DFT (r2SCAN) run on Sc3Hf4N8 (scandium hafnium nitride) (space group C2/m) finished: Sc 3d contribution to N(EF) in states per eV per Sc atom = 0.18, Hf 5d contribution to N(EF) in states per eV per Hf atom = 0.18, N 2p contribution to N(EF) in states per eV per N atom = 0.037
DFT (r2SCAN) run on Sr2ZnO2Cl2 (space group I4/mmm) finished: mh (∥ ab) = 0.49 m_e
hybrid DFT (HSE06) run on Na4BaO3 (sodium barium oxide) (space group Cc) finished: calculated smallest direct band-gap energy Eg,dir = 3.03 eV, calculated Eg (with SOC) = 2.99 eV
r²SCAN+rVV10 run on Ba2CaAl2P4 (space group C2/m) finished: C44 = 23.2 GPa, C55 = 29.9 GPa, C66 = 36.7 GPa, C15 = 1.3 GPa, C25 = 0.0 GPa, C35 = 8.5 GPa
r²SCAN+rVV10 shifted to the HSE06 gap run on (N2H6)Cl2 (space group Pa-3) finished: direct absorption edge (α = 10 μm⁻¹) = 7.38 eV, coefficient of direct absorption for 589 nm light = 0.00 per μm, ideal PCE at 0.5 μm absorber thickness (direct transitions only) = 0.0 %
r²SCAN+rVV10 run on C7H4N2O2S2 (space group P21/c) finished: energy offset between the first and second valence bands = 0.00 eV
r²SCAN+U run on Fe3(PO4)2(OH)3 (space group Pbcn) finished: average Fe Bader charge = 2.02 e, average H Bader charge = 0.63 e, average P Bader charge = 3.88 e, average O Bader charge = -1.43 e
DFT (r2SCAN) run on Sr4AgF10 (strontium silver fluoride) (space group R-3m) finished: electron density-of-states effective mass = 2.0 m_e, effective density of states for electrons at T = 300 K = 6.9e+19 cm⁻³, CB1–CB2 separation within the CBM spin channel = 4.65 eV, energy separation to the opposite-spin conduction band minimum = 4.55 eV, hole effective mass = 5.1 m_e, hole density-of-states effective mass = 4.7 m_e